Crystal  Symmetry  Case  Theory  Remark  Result
amorphous SiO2 with 4.1 OH per 100 Å² of surface  -  acetylacetone (enol) adsorbed, 1.45 nm² cell, gas at 10 Pa  transition-state theory on ωB97M-V//r2SCAN+rVV10  not checked against measurements; one patch of a glass that a learned potential made; the slab has a lower form  base-10 logarithm of the equilibrium fractional coverage of the intact adsorbate at 250 °C, without reactions -3.6
HfZrO4  P2_1  sodium-on-hafnium substitution (NaHf), an ordered alloy  DFT (r2SCAN)  this charge state isn't settled  Bader charge of the Na atom in charge state +2 0.87 e; Bader charge of the Na atom in charge state 0 0.87 e; Bader charge of the Na atom in charge state -1 0.87 e; Bader charge of the Na atom in charge state -3 0.87 e
gas-phase reaction VBr4 + H2O → VBr3(OH) + HBr  -  -  r2SCAN-D4//PBE0-D3(BJ)  not checked against measurements; the barrier from the reactants' complex may be much higher  ΔH‡ (298 K), one step, relative to separated reactants 32.8 kJ/mol
Si42C10O64 model of amorphous silicon oxycarbide containing 9 at.% carbon and no hydrogen  -  reaction Si-C + H2O → Si-OH + H-C of one molecule with one Si-C bond, at one 1.98 Å bond picked for a low product, with the attacked Si bonded to 3 O and 1 C, and the leaving C to 4 Si at angles of 108°, 108° and 120° to the bond, at the transition state  r2SCAN+rVV10  the glass is a bond-switching model; the highest of 3 saddles; a higher saddle may lie on the way  Si···C separation of the attacked centre and the leaving atom 2.78 angstrom; Si–O distance (attacked atom to the molecule's O) 1.77 angstrom; O(molecule)–H(transferred) distance 1.02 angstrom; interatomic distance between the departing C and the migrating H 2.55 angstrom
amorphous InGaZnO4  -  O atom (neighbours Ga at 1.82 Å (which has 4 O), Zn at 1.90 Å (4 O), Zn at 2.05 Å (4 O); 2.6 Å from the defect) at interstitial H (charge -1; as H on metal; nearest metals In at 1.8 Å, In at 1.9 Å, Ga at 3.1 Å, Ga at 3.2 Å and Zn at 3.4 Å)  HSE06 on r2SCAN geometries  such values missed their lab check; a learned potential made the glass; usually not the lowest form at this charge; includes a lasting rearrangement of the glass  electric quadrupole coupling constant C_Q of the O-17 nucleus -4.12 MHz; ηQ 0.72
CuAu-ordered GaAlAs2  P-4m2  zinc interstitial (Zn_i), an ordered alloy  DD-RSH-CAM  a lower state may be missing; a charge may not be stable; this method missed its lab check on levels  zero-phonon energy for hole capture at a centre of charge +1 1.20 eV; relaxation energy for hole capture in charge state +1 0.11 eV; emission peak energy for radiative hole capture in charge state +1 1.09 eV; emission FWHM at 300 K for hole capture in charge state +1 0.17 eV
H–Si(111) (one H on each surface Si)  -  ordered monolayer of the alkene C13H26 (Si-H* + R-CH=CH2 → Si-CH2CH2R*, R = undecyl), 3.13 molecules per nm², 2 per cell  rev-vdW-DF2  this kind of calculation missed its lab check; such tilts were far too large  average chain tilt angle with respect to the surface normal 55.5 °
bare W(110)  -  C atom (in C8H23N4Zr; bonded to 3 H and N; one of 7 alike) of reacted Zr(NMe2)4 (split into C8H23N4Zr (on W) and H (on W)), coverage 0.88 per nm²  r2SCAN ΔSCF on r2SCAN+rVV10 geometries  its lab check passed, but had no case like this; other products may be lower  C 1s BE (vs. EF, one-point calibration to experiment) 285.47 eV